First-principles data

Ga3TeSeS, sheet, +3% biaxial strain in its plane / r2SCAN / conduction-band effective mass 0.19 mₑ